DFT results

AlGa2BAs4 in R3m, No. 160 / PBEsol (remark: without LO-TO splitting) / top optical phonon: 631 cm-1
GaZn2AgS4 in I-42m, No. 121 / PET-MAD-S 1.6 (machine-learned potential) (remark: without LO-TO splitting) / top optical phonon: 351 cm-1
CuPd2Zr in Pmmn, No. 59 / PBEsol (remark: without LO-TO splitting) / top optical phonon: 216 cm-1
AlCu5Co in R3m, No. 160 / EAM (force field) (remark: without LO-TO splitting) / top optical phonon: 280 cm-1
Zn2CdMg2Te5 in I-4m2, No. 119 / PET-OMAD-S (machine-learned potential) (remark: without LO-TO splitting) / top optical phonon: 289 cm-1
Ti2N2O in Cmc21, No. 36 / LDA (remark: without LO-TO splitting) / top optical phonon: 900 cm-1
GdSr2O4 in Pbam, No. 55 / MACE-MPA-0 (machine-learned potential) (remark: without LO-TO splitting) / top optical phonon: 441 cm-1
In2NbTa2Se6 in R32, No. 155 / PBEsol (remark: without LO-TO splitting) / top optical phonon: 281 cm-1
Co8Si in I4/mmm, No. 139 / SevenNet-0 (machine-learned potential) (remark: without LO-TO splitting) / top optical phonon: 258 cm-1
ReSeTe in P-1 / rVV10 (remark: without LO-TO splitting) / top optical phonon: 278 cm-1
Mo4Ta5Hf in P4/mmm, No. 123 / SevenNet-l3i5 (machine-learned potential) (remark: without LO-TO splitting) / top optical phonon: 199 cm-1
BiZrHf in Pnma, No. 62 / PBEsol (remark: without LO-TO splitting) / top optical phonon: 182 cm-1
Pt4S3Se3Te2 in Cm / rVV10 (remark: without LO-TO splitting) / top optical phonon: 287 cm-1
AlZnSbTe in R3m, No. 160 / PET-OMAD-S (machine-learned potential) (remark: without LO-TO splitting) / top optical phonon: 319 cm-1
FeCr4Nb5 in P4/mmm, No. 123 / PBEsol (remark: without LO-TO splitting) / top optical phonon: 288 cm-1
Ga4Cu2YCa in Amm2, No. 38 / SevenNet-0 (machine-learned potential) (remark: without LO-TO splitting) / top optical phonon: 202 cm-1
Cu2Cs2SSe in Amm2, No. 38 / PET-OMat-S (machine-learned potential) (remark: without LO-TO splitting) / top optical phonon: 389 cm-1
NiFr2Cl6 in Fm-3m, No. 225 / PET-MAD-S 1.6 (machine-learned potential) (remark: without LO-TO splitting) / top optical phonon: 337 cm-1
AuPt2Ca3 in Cmmm, No. 65 / MACE-MPA-0 (machine-learned potential) (remark: without LO-TO splitting) / top optical phonon: 192 cm-1
InZnZr4C2 in P-6m2, No. 187 / PET-OMat-S (machine-learned potential) (remark: without LO-TO splitting) / top optical phonon: 553 cm-1
Al2NiPtTi2 in P-6m2, No. 187 / MACE-MPA-0 (machine-learned potential) (remark: without LO-TO splitting) / top optical phonon: 346 cm-1
Pd6Au5Ag in P2/m / EAM (force field) (remark: without LO-TO splitting) / top optical phonon: 180 cm-1
Ti2V3Si4 in P21/c / PET-OMat-S (machine-learned potential) (remark: without LO-TO splitting) / top optical phonon: 499 cm-1
MoVP2 in P-3m1, No. 164 / PBEsol (remark: without LO-TO splitting) / top optical phonon: 448 cm-1
NbTiC in R3m, No. 160 / SevenNet-l3i5 (machine-learned potential) (remark: without LO-TO splitting) / top optical phonon: 534 cm-1
In2Mg2Ca3 in Immm, No. 71 / PBEsol (remark: without LO-TO splitting) / top optical phonon: 272 cm-1
PtZnCaGe2 in I-4m2, No. 119 / PBEsol (remark: without LO-TO splitting) / top optical phonon: 253 cm-1
NiInSb in F-43m, No. 216 / SevenNet-l3i5 (machine-learned potential) (remark: without LO-TO splitting) / top optical phonon: 135 cm-1
Co2IrHf2 in P4/mbm, No. 127 / PBEsol (remark: without LO-TO splitting) / top optical phonon: 298 cm-1
Rh4MnHf5 in P4/mmm, No. 123 / r2SCAN (remark: without LO-TO splitting) / top optical phonon: 243 cm-1
Mo4Ta5 in I4/mmm, No. 139 / PBEsol (remark: without LO-TO splitting) / top optical phonon: 243 cm-1
CoSc2Si2 in P4/mbm, No. 127 / MACE-MPA-0 (machine-learned potential) (remark: without LO-TO splitting) / top optical phonon: 336 cm-1